DFT results

In2 N1 Sb1 (space group R3m, no. 160), -0.75% [11-20] uniaxial strain; PBE; density of states within about 0.2 eV of the Fermi energy: 0.313 states/eV per atom